Computed values

monoclinic Sr2TeSeV4O16 in C2/m
functional: DFT (r2SCAN)
remark: doubtful: two programs disagree under PBEsol
k at 589 nm: 0.082
k at 193 nm: 1.228

trigonal In7AlN8 in P3m1, neutral V_N (site 1 of 8), supercell size: 48 atoms
functional: B3PW91
theoretical largest energy gap near the Fermi level: 0.913 eV
theoretical E_LUMO − E_HOMO: 0.000 eV

monoclinic Cs2Tl3Cl5 in C2/m, (100) facet, thickness t = 6.7 Å
functional: DFT-LDA
E_vac − E_CBM: 2.35 eV

monoclinic Ge2Sb4S3Te5 in Cm, In_Ge (site 2 of 2), 1-in-6 replacement
functional: mBEEF
remark: doubtful: it includes the strain energy of another functional's geometry
substitution energy: -0.42 eV

monoclinic SrLaF5 in C2/c
functional: DFT (PBEsol)
theoretical bandgap: 6.91 eV

orthorhombic WNi2Si3 in Pmc21
functional: DFT (r2SCAN)
theoretical bandgap: 0.00 eV

baddeleyite-type TiO2
functional: hybrid DFT (HSE06)
theoretical largest energy gap near the Fermi level: 3.925 eV
theoretical E_LUMO − E_HOMO: 3.925 eV
measured: TiO2 (tetragonal): band gap = 3.05 eV

V2Se3 in P-1, (001) surface, 7.8 Å film
functional: HSEsol
remark: not the ground state; doubtful: this k-mesh is coarse for a metal
E_vac − E_CBM: 4.85 eV

monoclinic Ru2O5 in C2/m, (100) facet, thickness t = 7.7 Å
functional: BEEF-vdW
surface energy γ: 0.67 J/m^2

TaMoRh8 in Cmmm
functional: DFT (r2SCAN)
bulk modulus B: 269 GPa

kurgantaite SrCaH2B5O10Cl, Si_B (site 5 of 5), 1-in-10 replacement
functional: DFT (r2SCAN)
substitution energy: 2.79 eV

orthorhombic Mg5YPt in Cmcm, Cd_Mg (10-fold site), 1-in-30 replacement
functional: DFT-LDA
remark: doubtful: it includes the strain energy of another functional's geometry
substitution energy: -0.32 eV

Hf5C4N in C2/m, (100) surface, 9.4 Å film
functional: DFT (r2SCAN)
surface energy γ: 4.28 J/m^2

monoclinic TaSe3 in P21/m, Au_Ta (site 1 of 2), 1-in-12 replacement
functional: r2SCAN+rVV10
substitution energy: 4.94 eV

tetragonal SrIrGe3 in I4mm, neutral V_Ir, supercell size: 25 atoms
functional: vdW-DF2
average DOS within approximately ±0.4 eV of the Fermi level: 0.381 states/eV per atom

trigonal In3SbTe2 in P-3m1, (10-10) facet, thickness t = 11.2 Å
functional: DFT (PBEsol)
work function Φ: 4.41 eV

PdCuTe4 in P2/m
functional: HSE12s
average DOS within approximately ±0.4 eV of the Fermi level: 0.453 states/eV per atom

trigonal AuCuInSn3 in P3m1
functional: BEEF-vdW
average DOS within approximately ±0.4 eV of the Fermi level: 0.394 states/eV per atom

rhombohedral LiIrPb2O6 in R3
functional: WC
average DOS within approximately ±0.4 eV of the Fermi level: 0.371 states/eV per atom

Hf5TiN6 in P2/m, neutral Hf vacancy (site 2 of 3), 24-atom cell, from the pure elements
functional: DFT (r2SCAN)
formation energy: 1.62 eV

rhombohedral Ba6Mg7 in R-3m, Pb_Mg (3-fold site), 1-in-14 replacement
functional: DFT-LDA
average DOS within approximately ±0.4 eV of the Fermi level: 0.969 states/eV per atom

Ni2GaP, (010)-oriented film, about 8 Å thick, orientation given in the ordered crystal's axes, with arsenic in place of the outermost phosphorus
functional: DFT (PBEsol)
average DOS within approximately ±0.2 eV of the Fermi level: 0.513 states/eV per atom

EuPt4In in F-43m
functional: DFT (r2SCAN)
average DOS within approximately ±0.4 eV of the Fermi level: 1.435 states/eV per atom
degree of spin polarisation around E_F: 75.08 %
largest atomic spin magnetic moment: 6.376 μB

cubic ScPdCuSn in F-43m, (110) facet, thickness t = 6.8 Å
functional: HSEsol
average DOS within approximately ±0.2 eV of the Fermi level: 0.537 states/eV per atom